A C atom (in C8H20HfO4; bonded to 3 H and C; C-C 1.52 Å; one of 3 alike) of reacted Hf(OEt)4 (split into C6H15HfO3 (on O) and C2H5O (on Si)) on amorphous SiO2 with 4.1 OH per nm² (coverage 0.34 per nm²) was studied in r²SCAN+rVV10 (remark: one small patch, and a learned potential made the glass; the surface is metastable, as it has a lower form; other products may be lower), where its bond length C-H equals 1.09 Å and its height above the adsorbate-free surface's top heavy atom equals -0.4 Å.